| formula | functional | remark | reaction energy (each species adsorbed separately) [eV] |
|---|---|---|---|
| SiF2I2* → SiF2I* + I* on the Si-terminated C54-TiSi2(111) surface | r2SCAN+rVV10//rev-vdW-DF2 | not checked against measurements | -1.03 |